First-principles data

compound, symmetry, system, theory, remark, result
cubic rhodium, "Fm-3m, No. 225", "freestanding (110) thin film (t = 1.21 nm), slab of 9 atomic layers, ordered H adlayer (9.8 atoms/nm²) on the top surface", RPBE on rescaled r²SCAN geometries, this method missed its lab check on elements' work functions, average work function of the top and bottom surfaces 4.94 eV
tetragonal ditantalum silicide, "I4/mcm, No. 140", "freestanding (110) thin film (t = 1.16 nm), slab of 11 atomic layers cleaved to leave Ta 0.75 Å above the underlying Si plane on each face", PBEsol on rescaled r²SCAN geometries, this method missed its lab check on elements' work functions, WF 4.05 eV